crystal	symmetry	method	remark	result
Sb4As3S	Pm	r2SCAN, intrinsic part, bands filled at 300 K	-	unconventional spin Hall conductivity (r²SCAN, spin polarisation along the spin flow) 324 ħ/e S/cm; spin Hall conductivity σ_SH from the r2SCAN meta-GGA 198 ħ/e S/cm
CaPt5Si2	No. 71	r2SCAN, intrinsic part, bands filled at 300 K	-	unconventional spin Hall conductivity (r²SCAN, spin polarisation along the spin flow) 128 ħ/e S/cm; spin Hall conductivity σ_SH from the r2SCAN meta-GGA 302 ħ/e S/cm
Ba3Ta4O12	No. 229	r2SCAN, intrinsic part, bands filled at 300 K	-	unconventional spin Hall conductivity (r²SCAN, spin polarisation along the spin flow) 0 ħ/e S/cm; spin Hall conductivity σ_SH from the r2SCAN meta-GGA -58 ħ/e S/cm
ZrTi2Ni	Cmcm	r2SCAN, intrinsic part, bands filled at 300 K	-	unconventional spin Hall conductivity (r²SCAN, spin polarisation along the spin flow) 31 ħ/e S/cm; spin Hall conductivity σ_SH from the r2SCAN meta-GGA -28 ħ/e S/cm
TcRu	P-6m2	r2SCAN, intrinsic part, bands filled at 300 K	-	unconventional spin Hall conductivity (r²SCAN, spin polarisation along the spin flow) 317 ħ/e S/cm; spin Hall conductivity σ_SH from the r2SCAN meta-GGA 6 ħ/e S/cm
Ca2YSe3	P-3m1	r2SCAN, intrinsic part, bands filled at 300 K	-	unconventional spin Hall conductivity (r²SCAN, spin polarisation along the spin flow) 0 ħ/e S/cm; spin Hall conductivity σ_SH from the r2SCAN meta-GGA -3 ħ/e S/cm
Sb3OTe3	No. 176	r2SCAN, intrinsic part, bands filled at 300 K	two meshes differ by 110	unconventional spin Hall conductivity (r²SCAN, spin polarisation along the spin flow) 144 ħ/e S/cm
Hf5Sb3N	P63/mcm	r2SCAN, intrinsic part, bands filled at 300 K	two meshes differ by 13	unconventional spin Hall conductivity (r²SCAN, spin polarisation along the spin flow) 16 ħ/e S/cm
Hf2MoSi2	No. 127	r2SCAN, intrinsic part, bands filled at 300 K	-	unconventional spin Hall conductivity (r²SCAN, spin polarisation along the spin flow) 132 ħ/e S/cm; spin Hall conductivity σ_SH from the r2SCAN meta-GGA -616 ħ/e S/cm
NbPd6In	No. 123	r2SCAN, intrinsic part, bands filled at 300 K	two meshes differ by 32	unconventional spin Hall conductivity (r²SCAN, spin polarisation along the spin flow) 39 ħ/e S/cm
Zr2PbC	No. 194	r2SCAN, intrinsic part, bands filled at 300 K	-	unconventional spin Hall conductivity (r²SCAN, spin polarisation along the spin flow) 150 ħ/e S/cm; spin Hall conductivity σ_SH from the r2SCAN meta-GGA -219 ħ/e S/cm
skutterudite Sn3Ir2Te3	-	r2SCAN, intrinsic part, bands filled at 300 K	-	unconventional spin Hall conductivity (r²SCAN, spin polarisation along the spin flow) 1 ħ/e S/cm; spin Hall conductivity σ_SH from the r2SCAN meta-GGA -6 ħ/e S/cm
Lu5NiPb3	P63/mcm	r2SCAN, intrinsic part, bands filled at 300 K	-	unconventional spin Hall conductivity (r²SCAN, spin polarisation along the spin flow) 186 ħ/e S/cm; spin Hall conductivity σ_SH from the r2SCAN meta-GGA -365 ħ/e S/cm
V2MoRu	No. 225	r2SCAN, intrinsic part, bands filled at 300 K	-	unconventional spin Hall conductivity (r²SCAN, spin polarisation along the spin flow) 0 ħ/e S/cm; spin Hall conductivity σ_SH from the r2SCAN meta-GGA -95 ħ/e S/cm
YPdTl	No. 189	r2SCAN, intrinsic part, bands filled at 300 K	-	unconventional spin Hall conductivity (r²SCAN, spin polarisation along the spin flow) 192 ħ/e S/cm; spin Hall conductivity σ_SH from the r2SCAN meta-GGA 443 ħ/e S/cm
D019 WIr3	P63/mmc	r2SCAN, intrinsic part, bands filled at 300 K	-	unconventional spin Hall conductivity (r²SCAN, spin polarisation along the spin flow) 106 ħ/e S/cm; spin Hall conductivity σ_SH from the r2SCAN meta-GGA 80 ħ/e S/cm
Ca2Pd3Ge	No. 166	r2SCAN, intrinsic part, bands filled at 300 K	-	unconventional spin Hall conductivity (r²SCAN, spin polarisation along the spin flow) 50 ħ/e S/cm; spin Hall conductivity σ_SH from the r2SCAN meta-GGA -40 ħ/e S/cm
Hf5ZrN6	No. 12	r2SCAN, intrinsic part, bands filled at 300 K	-	unconventional spin Hall conductivity (r²SCAN, spin polarisation along the spin flow) 70 ħ/e S/cm; spin Hall conductivity σ_SH from the r2SCAN meta-GGA -217 ħ/e S/cm
hafnium ditelluride	No. 164	r2SCAN, intrinsic part, bands filled at 300 K	-	unconventional spin Hall conductivity (r²SCAN, spin polarisation along the spin flow) 66 ħ/e S/cm; spin Hall conductivity σ_SH from the r2SCAN meta-GGA -28 ħ/e S/cm
TiW3	No. 71	r2SCAN, intrinsic part, bands filled at 300 K	-	unconventional spin Hall conductivity (r²SCAN, spin polarisation along the spin flow) 177 ħ/e S/cm; spin Hall conductivity σ_SH from the r2SCAN meta-GGA -265 ħ/e S/cm
MoRu3	No. 187	r2SCAN, intrinsic part, bands filled at 300 K	-	unconventional spin Hall conductivity (r²SCAN, spin polarisation along the spin flow) 3 ħ/e S/cm; spin Hall conductivity σ_SH from the r2SCAN meta-GGA -158 ħ/e S/cm
Sc2SbS	Pnma	r2SCAN, intrinsic part, bands filled at 300 K	-	unconventional spin Hall conductivity (r²SCAN, spin polarisation along the spin flow) 50 ħ/e S/cm; spin Hall conductivity σ_SH from the r2SCAN meta-GGA -108 ħ/e S/cm
Li2ThAu4	I4/mmm	r2SCAN, intrinsic part, bands filled at 300 K	-	unconventional spin Hall conductivity (r²SCAN, spin polarisation along the spin flow) 95 ħ/e S/cm; spin Hall conductivity σ_SH from the r2SCAN meta-GGA 220 ħ/e S/cm
Zr2CuSi2	No. 12	r2SCAN, intrinsic part, bands filled at 300 K	-	unconventional spin Hall conductivity (r²SCAN, spin polarisation along the spin flow) 82 ħ/e S/cm; spin Hall conductivity σ_SH from the r2SCAN meta-GGA -117 ħ/e S/cm
Ti6IrAu	No. 200	r2SCAN, intrinsic part, bands filled at 300 K	without its moments	unconventional spin Hall conductivity (r²SCAN, spin polarisation along the spin flow) 49 ħ/e S/cm; spin Hall conductivity σ_SH from the r2SCAN meta-GGA 183 ħ/e S/cm
Hf3ZrO	No. 8	r2SCAN, intrinsic part, bands filled at 300 K	-	unconventional spin Hall conductivity (r²SCAN, spin polarisation along the spin flow) 274 ħ/e S/cm; spin Hall conductivity σ_SH from the r2SCAN meta-GGA -92 ħ/e S/cm
NaPd4Tl6	No. 121	r2SCAN, intrinsic part, bands filled at 300 K	two meshes differ by 20	unconventional spin Hall conductivity (r²SCAN, spin polarisation along the spin flow) 8 ħ/e S/cm
C40 tantalum disilicide	-	r2SCAN, intrinsic part, bands filled at 300 K	-	unconventional spin Hall conductivity (r²SCAN, spin polarisation along the spin flow) 170 ħ/e S/cm; spin Hall conductivity σ_SH from the r2SCAN meta-GGA 1 ħ/e S/cm